Computed values

We ran HSE06+D3(BJ) on CH7Ga3O (P-1) and found that its me* is 1.04 m_e. We ran HSEsol on tetragonal HfMgSc (I4mm, #107) and found that its computed band gap Eg is 0.00 eV. When orthorhombic BTe (Fmm2, #42) (applied [010]–[100] shear of +3.38%) is calculated with LDA (remark: doubtful), the me* is 0.36 m_e. We ran r2SCAN on Ba6NiAu (P-31c) (+1.5% shear strain between [1-100] and [0001]) and found that its average distance from each atom to its closest neighbor is 3.136 Å, its shortest Ni nearest-neighbour distance is 3.102 Å and its d_max from Ni to its first coordination shell is 3.134 Å. When orthorhombic I4In3K (Cmmm, #65) is calculated with LDA, the volume per atom is 37.9 Å³/atom. When trigonal ZrMo2O8 (zirconium(IV) molybdate) (P-3m1, #164) (under uniaxial strain of +1% in the [1-100] direction) is calculated with HSE06+BSE, the Eb (lowest direct exciton) is 1.251 eV, the EX (lowest bright state) is 3.668 eV and the BSE refractive index at 589 nm is 2.101. When orthorhombic Cu2U (Cmcm, #63) is calculated with HSE06, the magnetization M is 1.14 Bohr magnetons per atom. We ran MS2 on tetragonal CSi5Sn2 (I-4, #82) (under biaxial strain of +3.6% in the (001) plane) (remark: doubtful: the gap is so narrow that the bands may be crossed or inverted) and found that its computed smallest valence-to-conduction band gap at the same k-point is 0.405 eV. When trigonal BiCsHIn (P3m1, #156) is calculated with PBEsol, the bulk elastic modulus is 20 GPa. When L10 FeNi (P4/mmm) (+2.4% uniaxial strain along [001]) is calculated with HSE06, the computed band gap Eg is 0.00 eV. When cubic Au2MnSn (Fm-3m, #225) is calculated with OFR2, the magnetization M is 1.06 Bohr magnetons per atom. We ran BEEF-vdW on monoclinic CLa2Mn2Si2 (C2/m, #12) (remark: doubtful: it includes the strain energy of another functional's geometry) and found that its heat of formation is -0.53 eV per atom. When trigonal Pt3Se6Te2Zr (P3m1, #156) is calculated with MS-PBEl (remark: doubtful: it includes the strain energy of another functional's geometry), the heat of formation is -0.61 eV per atom. We ran PET-OMAD-S (machine-learned potential) on Sr2Zn3Al (P-6m2) (-1% biaxial strain in the (11-20) plane) and found that its volume per atom is 24.3 Å³/atom. When tetragonal AgMn2S4Sn (I-4, #82) is calculated with r2SCAN, the largest single-site spin moment (m_max) is 4.237 Bohr magnetons. When cubic CoCr3 (Pm-3n, #223) (under uniaxial strain of +1.6% in the [001] direction) is calculated with MEAM (force field), the volume per atom is 12.4 Å³/atom.